{"compound": "HfSiO4", "space_group": "C2", "method": "DFT-PBE", "mean distance from the Hf site to its 4 nearest neighbours [Å]": 1.952}